DFT results

Compound  Space group  Method  Remark  Result
LaY2Al3  P4/mmm  r2SCAN meta-GGA  -  C11 78.6 GPa; C12 50.0 GPa; C13 49.9 GPa; C33 82.7 GPa; C44 61.8 GPa; C66 64.8 GPa
Ga4Sc2Ca  Immm  r2SCAN meta-GGA  -  CIELAB lightness L* 72; a* 5; CIELAB b* 3; CIELAB chroma C* 5
Pt2Ni  P21/c  r2SCAN meta-GGA  -  Ni 3d PDOS per atom integrated over occupied states 8.7; centre of gravity of the occupied Ni 3d states with respect to the Fermi energy -2.25 eV; Pt 5d PDOS per atom integrated over occupied states 9.0; centre of gravity of the occupied Pt 5d states with respect to the Fermi energy -3.59 eV
LiTmO2  Pnma  r2SCAN meta-GGA  4f levels left out  E_hull 0.0 meV per atom; mass per unit volume 7.35 g/cm^3
La2SbTe  R-3m  r2SCAN+rVV10  -  shear modulus G 31.6 GPa; tensile modulus 80.4 GPa; Poisson coefficient 0.27; mass per unit volume 6.38 g/cm^3; bulk modulus −V(∂P/∂V) 58.7 GPa; universal elastic anisotropy (A_U) 2.3
BaSe2S  P-421m  r2SCAN+rVV10  -  density of states effective mass for electrons 0.84 mₑ; conduction band effective density of states N_c at 300 K 1.9e+19 cm^-3; energy separation to the next conduction band 0.17 eV; hole mass 2.1 mₑ; hole density-of-states effective mass 3.6 mₑ; N_V (300 K) 1.7e+20 cm^-3
InRh2Ca  P4/mmm  r2SCAN meta-GGA  -  ε′(633 nm) -6.2; imaginary dielectric function ε_2(633 nm) 16
C10H14N2O6  C2  r2SCAN+rVV10  -  density of states effective mass for electrons 9.0 mₑ; conduction band effective density of states N_c at 300 K 6.8e+20 cm^-3; energy separation to the next conduction band 0.35 eV; hole mass 15 mₑ; hole density-of-states effective mass 12 mₑ; N_V (300 K) 1e+21 cm^-3
LaCu4In  F-43m  r2SCAN meta-GGA  -  In 5s PDOS per atom integrated over occupied states 1.2; occupied In 5s band center relative to the valence band maximum -5.79 eV; In 5p PDOS per atom integrated over occupied states 2.5; occupied In 5p band center relative to the valence band maximum -2.42 eV
PdCdKCl6  C2  HSE06 hybrid DFT  -  maximum magnitude of the atomic-sphere moment μ(Pd) 0.56 μ_B; maximum magnitude of the atomic-sphere moment μ(Cl) 0.14 μ_B
PaOTe  P4/nmm  r2SCAN+rVV10  -  magnitude of the Pa spin magnetic moment with spin-orbit coupling 0.57 μ_B; net spin moment with SOC 0.79 μB per formula unit
La2CaSi2  P4/mbm  r2SCAN meta-GGA  -  bulk modulus K 59 GPa
CrIr2Ge  I4/mmm  r2SCAN meta-GGA  -  cell volume per atom 13.8 A^3/atom
Ni12Fe3W  P4/mmm  r2SCAN meta-GGA  -  formation energy from the elements -0.08 eV atom⁻¹
Ga2Ni4Y2Ca  C2/m  r2SCAN meta-GGA  -  mean atoms-in-molecules (AIM) charge on Ca 1.36 e; mean atoms-in-molecules (AIM) charge on Y 1.55 e; mean atoms-in-molecules (AIM) charge on Ni -0.90 e; mean atoms-in-molecules (AIM) charge on Ga -0.43 e
NiHfTe2  Cmce  r2SCAN+rVV10  -  ε′(633 nm) 6.2; imaginary dielectric function ε_2(633 nm) 13